First-principles data

When a neutral Mg-on-Sn antisite (MgSn) (site 1 of 2) in tetragonal Mg₅AgSn₄ in P4/mmm, No. 123 (40-atom supercell, elemental reference states) is calculated with r²SCAN (remark: doubtful), the energy of formation is -0.11 eV.
When a neutral Sc interstitial in Sc5As4Se in I4/m (30-atom cell, from the pure elements) is calculated with HSE (remark: doubtful: it includes the strain energy of another functional's geometry), the energy of formation is 4.96 eV.
When a neutral Cu-on-Ni antisite (CuNi) in tetragonal NiCu₂In in P4/mmm, No. 123 (32-atom supercell, elemental reference states) is calculated with r²SCAN, the energy of formation is 0.22 eV.
When a neutral Pt-on-Ga antisite (PtGa) in trigonal CaScPt₂Ga₂ in P3̄m1, No. 164 (36-atom supercell, elemental reference states) is calculated with r2SCAN+SOC (remark: doubtful: it includes the strain energy of another functional's geometry), the energy of formation is 0.54 eV.
We ran HSE on a neutral Ga-site vacancy (VGa) (site 3 of 3) in triclinic Ga₃BAs₄ in P1, No. 1 (32-atom supercell, elemental reference states) (remark: doubtful: it includes the strain energy of another functional's geometry) and found that its energy of formation is 3.57 eV.
We ran SOGGA on a neutral Pd-site vacancy (VPd) (site 4 of 4) in tetragonal Hf₂ZrPd₉ in P4/mmm, No. 123 (24-atom supercell, elemental reference states) (remark: doubtful: it includes the strain energy of another functional's geometry) and found that its energy of formation is 2.75 eV.
When a neutral O vacancy in Sr3LaFe4O12 in Im-3m (40-atom cell, from the pure elements) is calculated with HSE (remark: doubtful: it includes the strain energy of another functional's geometry), the energy of formation is 0.53 eV.
When a neutral Rh-site vacancy (VRh) in trigonal Mg₃RhAg₂ in P3̄m1, No. 164 (48-atom supercell, elemental reference states) is calculated with TM (remark: doubtful: it includes the strain energy of another functional's geometry), the energy of formation is 1.23 eV.
When neutral interstitial O (Oᵢ) in tetragonal TiFe₂Al in P4/mmm, No. 123 (32-atom supercell, elemental reference states) is calculated with GGA-PBEsol, the energy of formation is -1.90 eV.
We ran optB88-vdW on a neutral Al-on-As antisite (AlAs) (next to 1 Al and 3 Ga) in monoclinic GaAlNAs in Cm, No. 8 (36-atom supercell, elemental reference states) (remark: doubtful: it includes the strain energy of another functional's geometry) and found that its energy of formation is 1.32 eV.
When a neutral F interstitial in NaCaYF6 in P3 (27-atom cell, from the pure elements) is calculated with SevenNet-0 (machine-learned potential), the energy of formation is 0.55 eV.
When a neutral Se-site vacancy (VSe) (site 7 of 8) in trigonal TiSn₂PtSe₈ in P3m1, No. 156 (36-atom supercell, elemental reference states) is calculated with SevenNet-l3i5 (machine-learned potential) (remark: doubtful: it includes the strain energy of another functional's geometry), the energy of formation is 0.78 eV.
When a neutral Zr-site vacancy (VZr) in tetragonal ZrIr₂In in P4/mmm, No. 123 (32-atom supercell, elemental reference states) is calculated with rev-vdW-DF2 (remark: doubtful: it includes the strain energy of another functional's geometry), the energy of formation is 2.80 eV.
We ran GGA-PBEsol on a neutral P-on-Ga antisite in InGaPSb in I212121 (32-atom cell, from the pure elements) and found that its energy of formation is 1.90 eV.
When a neutral Ge-on-Si antisite (GeSi) (next to 4 Sn) in tetragonal Sn₂Ge₅Si₅ in P4̄m2, No. 115 (48-atom supercell, elemental reference states) is calculated with LDA, the energy of formation is -0.12 eV.
We ran rev-vdW-DF2 on a neutral S-on-Pt antisite (SPt) (next to 4 Se and 2 Te) in monoclinic ordered PtS₀.₂₅Se₁.₂₅Te₀.₅ in Pm, No. 6 (24-atom supercell, elemental reference states) and found that its energy of formation is 1.66 eV.